formula & space group & system & theory & work function [eV] & measured \\
\hline
TiSiGe (100) & Fdd2 & 3.7-Å-thick slab & LDA & 3.95 & - \\
Ti2CN (110) & P4/mmm & 8.5-Å-thick slab & PBEsol & 3.57 & - \\
AuSe & C2/m & (010) surface, 3.7 Å film & PBE & 4.39 & - \\
LaCuAl3 & I4mm & (100) surface, 4.3 Å film & PBEsol & 4.02 & - \\
B27 TiSi (001) & - & 7.4-Å-thick slab & BLYP & 3.41 & - \\
intermetallic LiPdGa2 (110) & Fm-3m & 8.8-Å-thick slab & rev-vdW-DF2 & 3.85 & - \\
hcp Ag (0001) & P63/mmc & 7.1-Å-thick slab & PBE & 4.50 & Ag (Fm-3m): work function = 4.7 eV (mean of literature values) \\
Fe2CoPt & Cmcm & (001) surface, 4.1 Å film & WC & 4.75 & - \\
rock-salt NbC & Fm-3m & (001) surface, 13.4 Å film & PBEsol & 3.83 & NbC (Fm-3m): work function = 3.8 eV \\
TiTaSi4 (titanium tantalum silicide) & Amm2 & (010) surface plane, 7.1-Å-thick slab & PBEsol & 4.73 & - \\
ordered W0.6Mo0.4 (001) & C2/m & 14.9-Å-thick slab & PBEsol & 3.92 & - \\
Ni2TlS2 & I4/mmm & (101) surface, 10.7 Å film & LDA & 4.95 & - \\